Simulation summary

Formula	Space group	System	Theory	Remark	Result
heazlewoodite-type Ni3Se2	-	(10-10) surface, thickness t = 10.3 Å	HSEsol	-	D(E) averaged from about 0.2 eV below to about 0.2 eV above E_F 0.289 states/eV per atom
Ag3RuSc4	P4/mmm	(110) surface, thickness t = 11.5 Å	r²SCAN	-	D(E) averaged from about 0.2 eV below to about 0.2 eV above E_F 0.798 states/eV per atom
TaHf2Mg3N6	C2/m	(100) surface, thickness t = 6.6 Å	r²SCAN	-	D(E) averaged from about 0.2 eV below to about 0.2 eV above E_F 0.204 states/eV per atom
In2NiPd	Fm-3m	-	HSE06	-	D(E) averaged from about 0.2 eV below to about 0.2 eV above E_F 0.288 states/eV per atom; Fermi velocity averaged over the Fermi surface 12.09 10⁵ m/s
Hf4C2SbAs	P-6m2	(11-20) surface, 6.7 Å film	r²SCAN	-	D(E) averaged from about 0.2 eV below to about 0.2 eV above E_F 0.505 states/eV per atom
In2AuNi	-	(11-20)-cut slab, about 8 Å thick, with aluminum in place of the outermost indium	HSE06	-	D(E) averaged from about 0.2 eV below to about 0.2 eV above E_F 0.363 states/eV per atom
MgBa	P4/mmm	(101) surface, thickness t = 12.1 Å	HSE06	-	D(E) averaged from about 0.2 eV below to about 0.2 eV above E_F 0.842 states/eV per atom
InIr2Ca2	-	(100)-cut slab, around 10 Å in thickness, indices relative to the ordered structure's axes, outermost Ca exchanged for Ba	GAM	-	D(E) averaged from about 0.2 eV below to about 0.2 eV above E_F 0.619 states/eV per atom
CrMo2W	P4mm	(110) surface, thickness t = 8.7 Å	HSE06	-	D(E) averaged from about 0.2 eV below to about 0.2 eV above E_F 0.529 states/eV per atom
Fe3C-type Pt3Si	-	(001) surface, thickness t = 11.0 Å	r²SCAN	-	D(E) averaged from about 0.2 eV below to about 0.2 eV above E_F 0.414 states/eV per atom
InPtSr	Pnma	(010) surface, thickness t = 9.1 Å	HSE06	-	D(E) averaged from about 0.2 eV below to about 0.2 eV above E_F 0.420 states/eV per atom
MoV	-	(001)-cut slab, ~12 Å slab cut parallel to {100} of the cubic parent structure, with W occupying the outermost Mo sites	LDA	-	D(E) averaged from about 0.2 eV below to about 0.2 eV above E_F 1.281 states/eV per atom
Ba8Sr6Ir	R-3	(0001) surface, 14.1 Å film	mBEEF	-	D(E) averaged from about 0.2 eV below to about 0.2 eV above E_F 1.242 states/eV per atom
Co3FeSc2	P6_3/mmc	(10-10) surface, thickness t = 8.4 Å	HSE06	-	D(E) averaged from about 0.2 eV below to about 0.2 eV above E_F 0.317 states/eV per atom; spin polarization near E_F 21.18 %; maximum atom-resolved spin moment 2.983 μ_B
A-type Tb2O3	-	(0001) surface, thickness t = 17.3 Å	r²SCAN	doubtful: the cell isn't fully relaxed	D(E) averaged from about 0.2 eV below to about 0.2 eV above E_F 1.950 states/eV per atom; spin polarization near E_F -100 %; maximum atom-resolved spin moment 5.889 μ_B
PtHfSi2	Pmn2_1	(010) surface, thickness t = 5.7 Å	LDA	doubtful	D(E) averaged from about 0.2 eV below to about 0.2 eV above E_F 0.395 states/eV per atom
Rh2YB2C	I4/mmm	(100) surface, thickness t = 5.6 Å	HSEsol	-	D(E) averaged from about 0.2 eV below to about 0.2 eV above E_F 0.233 states/eV per atom
Al4ZnIr5	P4/mmm	(101) surface, thickness t = 11.7 Å	rev-vdW-DF2	-	D(E) averaged from about 0.2 eV below to about 0.2 eV above E_F 0.333 states/eV per atom
LaAuGaAl2	-	(100) film, about 9 Å thick ({100} on the underlying tetragonal axes), with Zn for the outermost Al	PBEsol	-	D(E) averaged from about 0.2 eV below to about 0.2 eV above E_F 0.571 states/eV per atom
Co4Fe	R-3m	-	PBEsol	-	D(E) averaged from about 0.2 eV below to about 0.2 eV above E_F 1.136 states/eV per atom; spin polarization near E_F -73.33 %; maximum atom-resolved spin moment 2.644 μ_B
Sn3IrCa3	C2/m	(110) surface, thickness t = 8.4 Å	PBEsol	-	D(E) averaged from about 0.2 eV below to about 0.2 eV above E_F 0.420 states/eV per atom
GaPt2YGe	P4/nmm	(100) surface, thickness t = 8.3 Å	HSE06	doubtful	D(E) averaged from about 0.2 eV below to about 0.2 eV above E_F 0.377 states/eV per atom
Ga5Sc4Ca	P4/mmm	-	HSE06	-	D(E) averaged from about 0.2 eV below to about 0.2 eV above E_F 0.369 states/eV per atom
Al2IrSc	Cmcm	(001) surface, thickness t = 7.0 Å	r²SCAN+SOC	-	D(E) averaged from about 0.2 eV below to about 0.2 eV above E_F 0.438 states/eV per atom
SnTi4C2Se	P-6m2	(11-20) surface, thickness t = 4.8 Å	HSE06	-	D(E) averaged from about 0.2 eV below to about 0.2 eV above E_F 0.187 states/eV per atom
CuGe	P6_3/mmc	(11-20) surface, thickness t = 11.3 Å	LDA	-	D(E) averaged from about 0.2 eV below to about 0.2 eV above E_F 0.392 states/eV per atom
In2BiTe	Cmcm	(001) surface, 9.2 Å film	r²SCAN+D4	-	D(E) averaged from about 0.2 eV below to about 0.2 eV above E_F 0.288 states/eV per atom
ZnPdRhMg	F-43m	(110) surface, thickness t = 8.6 Å	vdW-DF-C09	doubtful	D(E) averaged from about 0.2 eV below to about 0.2 eV above E_F 0.320 states/eV per atom
RhLaAsF	P4/nmm	-	r²SCAN+SOC	-	D(E) averaged from about 0.2 eV below to about 0.2 eV above E_F 0.428 states/eV per atom
Pt2ZnGa2	-	(100) film, about 14 Å thick (on the ordered crystal's own axes), with In for the outermost Ga	HISS	-	D(E) averaged from about 0.2 eV below to about 0.2 eV above E_F 0.281 states/eV per atom
Sn2Pd8Pt	Immm	(001) surface, thickness t = 5.9 Å	r²SCAN+SOC	doubtful	D(E) averaged from about 0.2 eV below to about 0.2 eV above E_F 0.722 states/eV per atom
ScLa2Ge2	-	(100)-cut slab, around 8 Å in thickness, indices relative to the ordered structure's axes, outermost La exchanged for Lu	optB88-vdW	-	D(E) averaged from about 0.2 eV below to about 0.2 eV above E_F 1.196 states/eV per atom